DFT results

Cs2SrOsO6 (Fm-3m)
functional: DFT-r2SCAN
lowest optical phonon at the zone centre (negative if imaginary): 86.69 cm⁻¹
mean electronic relative permittivity: 4.128
long-wavelength refractive index (mean over directions): 2.032
birefringence (extraordinary less ordinary index): 0.000